* Li4NiWO6 (C2, no. 5): r²SCAN energy of formation -2.17 eV per atom
* Li2MnOS (Imma): r²SCAN calculated least direct gap 1.39 eV
* NaCuFe2S4 (Pmn21, no. 31), element: Fe: PBEsol+U+V (U and V by linear response) largest moment of an atom by PBEsol+U+V 3.56 μB
* Zr5HgF2 (P3m1): the learned potential PET-MAD, at its own relaxed structure and not DFT's volume in a learned potential, at its own relaxed structure 19.82 Å³ per atom, formation energy in a learned potential, at its own relaxed structures -1.225 eV per atom, energy above rivals in a learned potential, at its own relaxed structures 135 meV per atom
* CaThO3 (Pnma): HSE06 calculated least direct gap 5.69 eV
* K4BeSb2 (R-3m, no. 166): DD-RSH-CAM with spin-orbit coupling calculated band gap 2.18 eV
* KSi2O4Cl (R-3m, no. 166): r2SCAN+rVV10 density 2.02 g/cm³, energy above competing phases 74 meV/atom, cohesive energy 5.70 eV/atom
* AgPS (Pnma, no. 62): r2SCANh calculated least direct gap 1.01 eV, density 4.56 g/cm³, energy above competing phases 40 meV/atom
* MnCr2O7 (C2, no. 5): r2SCAN+U calculated band gap 1.11 eV
* LiCuCdBr4 (I-4, no. 82): GGA-PBE density 4.03 g/cm³, energy above competing phases 11 meV/atom, cohesive energy 2.51 eV/atom
* Li4Ba3Sb4 (Immm, no. 71): GGA-PBE density 4.82 g/cm³, energy above competing phases -26 meV/atom, cohesive energy 2.98 eV/atom, states at Fermi level 0.13 per eV per atom
* PbGeO3 (R-3): GGA-PBE energy of formation -1.47 eV per atom
* Pt2ZnAl (I4/mmm): r²SCAN volume 14.2 Å³ per atom
* CoRuP (P4/nmm, no. 129): r2SCAN+rVV10 largest atomic moment 1.02 μB, magnetisation 0.61 T, size of the spin polarisation at Fermi level 42 %, lead of parallel spins over the best other order 18 meV per magnetic atom
* NaRu2As2 (I4/mmm, no. 139): r²SCAN net moment 0.00 μB per atom
* NiPdSi (Pnma, no. 62): r²SCAN net moment 0.00 μB per atom